With HSE06+BSE, we obtain for BaSr₂S₃ [Immm] a refractive index at 589 nm with excitons of 2.353.